Computed values

ilmenite-type cobalt titanate | PBEsol+U | highest polar longitudinal frequency: 727 cm-1
GaRuO4 in P21/c, evaluated at temperature T = 600 K | DFT-r2SCAN | median free path (heat carriers): 22 nm | median speed (heat carriers): 3.9 km/s | median lifetime (heat carriers): 4.6 ps
MgZn2P2 in P-3m1 | r2SCAN+SOC (remark: The undoped crystal's own electrons and holes change the coefficient by 10 μV/K or more up to 10¹⁸ per cm³ at 900 K, and the second set's often at heavier doping and lower temperature too. Those values hang on the gap, and on giving electrons and holes the same relaxation time. r2SCAN usually makes a gap too narrow. HSE06 gives these bands a gap of 1.22 eV) | undoped conductivity over relaxation time (a, 600 K): 0.0017 ×10¹⁸ per Ω m s | undoped conductivity over relaxation time (a, 900 K): 0.067 ×10¹⁸ per Ω m s | undoped conductivity over relaxation time (c, 600 K): 0.0015 ×10¹⁸ per Ω m s | undoped conductivity over relaxation time (c, 900 K): 0.052 ×10¹⁸ per Ω m s
KZn4Sb3O12 in R3, evaluated at temperature T = 600 K | DFT-r2SCAN | frequency below which heat is carried (50%): 45 cm-1 | frequency below which heat is carried (90%): 124 cm-1